PdHfO3 in R-3 (+3% uniaxial strain along [0001]) was studied in DFT-PBE, where its volume per atom equals 13.0 Å^3/atom. Within r2SCAN+D3(BJ), orthorhombic AsGa3P2 in Imm2, orthorhombic is found to have a volume per atom of 21.0 Å^3/atom. Within MACE-MPA-0 (machine-learned potential), orthorhombic IrMoPtW in Pmm2, orthorhombic is found to have a volume per atom of 15.1 Å^3/atom. Within PET-OMAD-S+D3(BJ) (machine-learned potential), monoclinic Mo4S5Se3 in Pm, monoclinic ((001)-plane biaxial strain: -0.8%) is found to have a volume per atom of 17.0 Å^3/atom. Within DFT (r2SCAN), rhombohedral CHf2Mo2N3 in R-3m, rhombohedral is found to have a volume per atom of 11.0 Å^3/atom. monoclinic Au3CuSn4 in P2/m, monoclinic ((010)-plane biaxial strain: -1.6%) was studied in DFT-PBE, where its volume per atom equals 22.5 Å^3/atom. Within PBE+D3(BJ), tetragonal LiP5YZn6 in I4mm, tetragonal (at 1.5 GPa) is found to have a volume per atom of 16.8 Å^3/atom. rhombohedral HfN4NbZr2 in R3m, rhombohedral (uniaxial strain ∥ [0001]: -1.5%) was studied in DFT-PBEsol, where its volume per atom equals 11.3 Å^3/atom. Within DFT-PBE, hexagonal Ag2CaPb2Zr in P-62m, hexagonal (at 6 GPa) is found to have a volume per atom of 22.5 Å^3/atom. CdCo4O5 in Cm was studied in DFT-PBEsol, where its volume per atom equals 11.5 Å^3/atom. Within rVV10, trigonal PtSeTe in P3m1, trigonal is found to have a volume per atom of 24.1 Å^3/atom. Within PET-MAD-S 1.6 (machine-learned potential), monoclinic BiGa3N4 in Pm, monoclinic is found to have a volume per atom of 13.3 Å^3/atom. Within r2SCAN+D4, tetragonal Bi2O2S in I4/mmm, tetragonal is found to have a volume per atom of 17.5 Å^3/atom. Within MACE-MPA-0 (machine-learned potential), triclinic HfN6Ti5 in P-1, triclinic is found to have a volume per atom of 10.0 Å^3/atom. orthorhombic AlN2Sc in Pmc2_1, orthorhombic (Pm configuration, 67% heteroatomic pairs) was studied in SevenNet-l3i5 (machine-learned potential), where its volume per atom equals 12.4 Å^3/atom. Within EAM (force field), tetragonal Fe2Ni3Pt3 in P4mm, tetragonal (uniaxial strain ∥ [001]: +1%) is found to have a volume per atom of 12.2 Å^3/atom.